In5PAs4 in I-4m2, (100) surface, 6.5 Å film by PBE → E$_{surf}$ 0.51 J/m^2